Calculated properties

| formula | space group | system | theory | remark | result |
|---|---|---|---|---|---|
| Ag2 Ge1 Hg1 Te4 | I-42m | +1.5% biaxial strain in the (100) plane | rev-vdW-DF2 | - | cell volume per atom 33.9 Å³ per atom |
| TaInS2 | P-6m2 | -1.2% uniaxial strain along [0001] | r²SCAN | - | a-axis lattice constant 3.314 Å; unit-cell parameter c 8.694 Å; crystallographic density D<sub>x</sub> 7.225 g/cm3; average nearest-neighbor distance 2.546 Å; smallest first-neighbour distance of indium 2.799 Å; maximum first-shell In–neighbour separation r<sub>max</sub> 2.799 Å |
| Cd2 Hg1 S1 Se2 | P3m1 | - | PBEsol+D3 | - | c<sub>44</sub> 10.44 GPa; VRH Poisson's ratio 0.402; polycrystalline longitudinal sound velocity 3.462 km/s; transverse wave speed c<sub>T</sub> in a polycrystalline solid 1.402 km/s; Debye temperature Θ<sub>D</sub> from the average sound velocity 157.6 K |
| Hg5S4Se | Imm2 | - | PET-OMat-S (machine-learned potential) | without LO-TO splitting | ω<sub>max</sub>(Γ) 251 1/cm |
| Ba1 Ca2 P2 | P-3m1 | -1.5% uniaxial strain along [11-20] | MACE-MPA-0 (machine-learned potential) | - | elastic strain energy 1.119 meV per atom; applied uniaxial stress (σ > 0 for tension) -0.782 GPa |
| Pd7 Ti1 | I4/mmm | - | PBEsol | - | cell volume per atom 14.5 Å³ per atom |
| Y2RuFeZn | Imm2 | - | PBEsol | - | lowest optical-branch frequency at the BZ center (negative for an imaginary mode) 106.1 1/cm |
| Bi2 Br1 S4 Sc1 | C2/m | - | DD-PBE0+SOC | - | computed E<sub>gap</sub> 2.04 eV |